Simulation summary

In at an Ti site in a-Ti42Si8N50, mean over sites
functional: r2SCAN meta-GGA
remark: not checked against measurements; a learned potential made the glass; sites were chosen for an easy hop of the host's atom
barrier to hop into a neighbouring Ti vacancy: 0.56 eV

Sb at an Ti site in a-Ti42Si8N50, mean over sites
functional: RPBE on r²SCAN geometries
remark: not checked against measurements; a learned potential made the glass; some hops end in hardly any well; sites were chosen for an easy hop of the host's atom
barrier to hop into a neighbouring Ti vacancy: 0.55 eV